Computed values

We ran HSE on Gd<sub>2</sub>Co<sub>2</sub>B<sub>3</sub>C [#1] and found that its theoretical band gap is 0.00 eV.
We ran r²SCAN on Hg<sub>4</sub>STe<sub>3</sub> [#215] ((001)-plane biaxial strain: -0.75%) and found that its theoretical band gap is 0.00 eV.
When BaCo2Ge [P63/mmc] is calculated with HSE, the theoretical band gap is 0.00 eV.
We ran PBEsol+DMFT on Fe<sub>3</sub>GaN [#63] ((001)-plane biaxial strain: +1.5%) and found that its theoretical band gap is 0.00 eV.
When Ge<sub>7</sub>Si<sub>4</sub>C<sub>3</sub> [#160] ((0001)-plane biaxial strain: +2.4%) is calculated with GGA-PBEsol, the theoretical band gap is 0.00 eV.
We ran HISS on ZrNbMo<sub>2</sub>Cr<sub>4</sub>C<sub>4</sub> [#107] (at 2.5 GPa) and found that its theoretical band gap is 0.00 eV.
We ran WC on TiScO<sub>3</sub> [#221] and found that its theoretical band gap is 0.00 eV.
We ran HSE on In<sub>2</sub>AlAsSb<sub>2</sub> [#22] (under uniaxial strain of +3% in the [001] direction) and found that its theoretical band gap is 0.00 eV.
When Ge<sub>3</sub>Si<sub>3</sub>N<sub>8</sub> [#146] (under uniaxial strain of -3% in the [0001] direction) is calculated with HSE, the theoretical band gap is 4.74 eV.
We ran HSE06+D3(BJ) on C9H5N [P-1] and found that its theoretical band gap is 3.87 eV.
We ran SCAN on In<sub>6</sub>P<sub>4</sub>AsSb [#156] (at 3 GPa) and found that its theoretical band gap is 0.00 eV.
We ran HSE on Cu<sub>2</sub>Ge [#129] and found that its theoretical band gap is 0.00 eV.
We ran LDA (VWN) on Ti<sub>4</sub>W<sub>5</sub> [#164] and found that its theoretical band gap is 0.00 eV.
When Ag<sub>3</sub>AuHg<sub>2</sub>O<sub>8</sub> [#2] (under uniaxial strain of -1% in the [100] direction) is calculated with GGA-PBEsol, the theoretical band gap is 0.62 eV.
When LiMgLa<sub>2</sub>Ru<sub>2</sub>Si<sub>4</sub> [#21] ((001)-plane biaxial strain: +3%) is calculated with HSE, the theoretical band gap is 0.00 eV.
When Cd<sub>5</sub>MgS<sub>5</sub>Te [#156] is calculated with HSE, the theoretical band gap is 0.80 eV.
When Zr<sub>5</sub>Se<sub>6</sub>Te<sub>4</sub> [#164] ((0001)-plane biaxial strain: +0.5%) is calculated with r²SCAN, the theoretical band gap is 0.00 eV.
We ran WC on WCo<sub>4</sub>NiSi<sub>9</sub> [#160] (under uniaxial strain of -3.6% in the [1-100] direction) and found that its theoretical band gap is 0.00 eV.
When TiRhCoGe [#160] ((0001) in-plane biaxial strain of +1.6%, no out-of-plane cell relaxation) is calculated with GGA-PBEsol, the theoretical band gap is 0.31 eV.
When MnLi4Au [Cmmm] is calculated with HSE (remark: not the ground state), the theoretical band gap is 0.00 eV.
When Ba<sub>2</sub>Zn<sub>2</sub>GeSn [#187] (under uniaxial strain of +1.5% in the [0001] direction) is calculated with HSE, the theoretical band gap is 0.00 eV.
We ran HSE on Pd12AuPb3 [P4/mmm] and found that its theoretical band gap is 0.00 eV.
We ran B3LYP on Sn<sub>4</sub>Zn<sub>2</sub>Se<sub>5</sub>Te [#156] and found that its theoretical band gap is 1.10 eV.
When VAu<sub>4</sub> [#12] (+2.4% shear, axes [010] and [100]) is calculated with HSE, the theoretical band gap is 0.00 eV.